Simulation summary

HSE gives rhombohedral AcAlF6 (R-3m) a computed band gap of 9.81 eV.
r²SCAN predicts that tetragonal FeIr4Mn (P4mm) has a computed band gap of 0.00 eV.
GGA-PBE predicts that monoclinic Br8I4Na3Y3 (P2/m) has a computed band gap of 2.81 eV.
HSE gives monoclinic BrI4Ta (C2/m) a computed band gap of 1.78 eV.
r2SCAN+rVV10 gives Cs2Li3I5 (C2/m) a computed band gap of 4.55 eV.
r²SCAN gives UNiP (P63/mmc) a computed band gap of 0.00 eV.
GGA-PBE gives monoclinic BBeH5 (Cc) a computed band gap of 5.93 eV.
HSE gives tetragonal F4GePb (P4/nmm) a computed band gap of 4.84 eV.
GGA-PBE predicts that tetragonal SbTaTi (I4/mmm) has a computed band gap of 0.00 eV.
r2SCAN+rVV10 predicts that cubic Co5Cs7I21 (F-43m) has a computed band gap of 0.71 eV.
HSE predicts that LiIn3I6 (Fm-3m) has a computed band gap of 1.30 eV.
r²SCAN predicts that Y4Zr3O12 (P-1) has a computed band gap of 4.71 eV.
r2SCAN+rVV10 gives NaNiHF2 (P4/mmm) a computed band gap of 1.63 eV.
HSE gives orthorhombic NaRb5Se3 (Amm2) a computed band gap of 2.63 eV.
HSE gives BaReO3N (P-1) a computed band gap of 4.55 eV.
HSE gives tetragonal Ce3O8Zr (P4/mmm) a computed band gap of 3.53 eV.
r²SCAN predicts that rhombohedral Li2Mn3O12Sb2 (R-3) has a computed band gap of 1.02 eV.
HSEsol predicts that tetragonal LiMgRbSe2 (I-4m2) has a computed band gap of 3.45 eV.
r2SCAN+rVV10 gives monoclinic Br6LuNaRb2 (P2_1/c) a computed band gap of 4.80 eV.
HSE gives orthorhombic AsF4Na (P2_12_12) a computed band gap of 6.40 eV.
evGW0 gives orthorhombic K2Se3 (Cmc2_1) a computed band gap of 2.20 eV.
HSE predicts that SrAg4As2 (R-3m) has a computed band gap of 0.00 eV.
r2SCANh predicts that CsAgCoF6 (C2/c) has a computed band gap of 2.27 eV.
r2SCAN+U gives orthorhombic FeLiO4Sn (Pmc2_1) a computed band gap of 2.68 eV.